DFT results

Calculations on Sr4RhCu3 [Pmm2] with r²SCAN yield a width of hyperbolic range of 0.00 eV and a mean interband ε2 from 800 to 2500 nm of 24.

With r2SCAN+U+rVV10, we obtain for C12H18MnO14S2 [P-1] a bulk modulus of 21 GPa.

With r²SCAN, we obtain for Zr2RuZn [P4/mmm] a nearest neighbours (Zr–Ru) of 2.83 Å and a nearest neighbours (Zr–Zn) of 2.88 Å.

With r²SCAN, we obtain for Sr3Pd8Bi [R3m] a field gradient Vzz (Bi) of 12.5 ×10²¹ V/m², a field gradient's asymmetry (Bi) of 0.00, a quadrupole coupling size (Bi) of 128 MHz and a highest NQR line (Bi) of 21.3 MHz.

With r²SCAN, we obtain for Y2AuZn3 [Fmmm] a formation energy of -0.6 eV/atom.

With r²SCAN, we obtain for LaY2Mg3RhIr2 [Amm2] a unscreened plasma energy of free electrons of 3.10 eV, a least unscreened plasma energy over polarisations of 2.88 eV, a lowest plasmon of 11.93 eV, a sunlight absorbed by an opaque piece of 40 %, a daylight through a 10 nm film of 22 % and a width of hyperbolic range of 0.00 eV.

Calculations on Ni4Rh4Pt [I4/mmm] with r²SCAN yield a site moments (Ni) of 0.99 μB, a site moments (Rh) of 0.94 μB and a site moments (Pt) of 0.47 μB.

Calculations on IrPdB [Fdd2] with r²SCAN yield an interband ε2 (3 eV) of 12 and an interband ε2 (5 eV) of 8.8.

Calculations on TiV6Mo5 [Cmmm] with r²SCAN yield a states at the Fermi level per eV per atom of its element (Ti 3d) of 1.07, a states at the Fermi level per eV per atom of its element (V 3d) of 0.88 and a states at the Fermi level per eV per atom of its element (Mo 4d) of 0.50.

With r²SCAN, we obtain for Pt2InGa3 [Pmc21] a states at the Fermi level per eV per atom of its element (Pt 5d) of 0.24, a states at the Fermi level per eV per atom of its element (In 5s) of 0.10, a states at the Fermi level per eV per atom of its element (In 5p) of 0.21, a states at the Fermi level per eV per atom of its element (Ga 4s) of 0.11 and a states at the Fermi level per eV per atom of its element (Ga 4p) of 0.22.

Calculations on Ta2FeAl3 [P63/mmc] with r²SCAN yield an interband ε2 (0.5 eV) of 63, an interband ε2 (0.75 eV) of 47, an interband ε2 (1 eV) of 36, an interband ε2 (1.25 eV) of 35, an interband ε2 (1.5 eV) of 25 and an interband ε2 (2 eV) of 22.

With r2SCAN+rVV10, we obtain for C4H8Br2CuN2O4 [C2/c] a bulk over shear modulus of 2.07, a longitudinal sound speed of 3.71 km/s, a transverse sound speed of 2.01 km/s, a mean sound speed of 2.25 km/s, a Debye temperature of 300 K and a minimum lattice thermal conductivity of 0.87 W/(m K).

With r²SCAN, we obtain for KTl2SbF6 [P21/c] a nearest neighbours (Sb–F) of 2.20 Å, a nearest neighbours (K–F) of 2.61 Å and a nearest neighbours (Tl–F) of 2.74 Å.

Calculations on V12MnSi3 [Pmmm] with r²SCAN yield a net magnetic moment of 0.1 μB/atom.

Calculations on Ti2MoP2 [P4/mbm] with r²SCAN yield a resistivity times mean free path along worst axis of 13.3 ×10⁻¹⁶ Ω m².

With r²SCAN, we obtain for Nb2PdPt3 [Pmm2] an elastic constant (C44) of 147 GPa, an elastic constant (C55) of 68.5 GPa and an elastic constant (C66) of 139 GPa.

With r²SCAN, we obtain for La2Co2Ge [C2/c] a formation energy of -0.3 eV/atom.

Calculations on ordered Rb0.5K0.5ZnSb [P-3m1] with r2SCAN+rVV10 yield an electron mass (in the ab plane) of 0.073 m_e and an electron mass (along c) of 0.78 m_e.

With r2SCAN+rVV10, we obtain for Y3Ag3ZrTe8 [R-3m] a bulk modulus of 47 GPa.

Calculations on MgZrTi [P4/nmm] with r²SCAN yield a resistivity times mean free path along worst axis of 49.1 ×10⁻¹⁶ Ω m².

Calculations on the 119Sn Mössbauer spectrum of Au6SnSb [I4/mmm] with r²SCAN yield an isomer shift against CaSnO3 or SnO2 (Sn) of 2.46 mm/s, a quadrupole splitting (Sn) of 1.31 mm/s, a field gradient Vzz (Sn) of -15.8 ×10²¹ V/m² and a field gradient's asymmetry (Sn) of 0.01.

Calculations on Mg3In4Ga2 [C2/c] with r²SCAN yield a plasma frequency of 5.43 eV, a rms Fermi velocity of 8.14 ×10⁵ m/s, a resistivity times mean free path of 14.6 ×10⁻¹⁶ Ω m², a lowest plasma frequency of 4.74 eV, a highest plasma frequency of 6.08 eV and a resistivity times mean free path along best axis of 12.2 ×10⁻¹⁶ Ω m².

With r²SCAN, we obtain for Y2InN [P63/mmc] a unscreened plasma energy of free electrons of 4.01 eV, a least unscreened plasma energy over polarisations of 2.02 eV, a lowest plasmon of 12.35 eV, a sunlight absorbed by an opaque piece of 49 %, a daylight through a 10 nm film of 35 % and a width of hyperbolic range of 0.00 eV.

With r2SCAN+rVV10, we obtain for C2H8Li2N10O3 [P-1] an elastic constant (C24) of -10.0 GPa, an elastic constant (C25) of 0.2 GPa, an elastic constant (C26) of 1.2 GPa, an elastic constant (C34) of -15.6 GPa, an elastic constant (C35) of 4.2 GPa and an elastic constant (C36) of -4.0 GPa.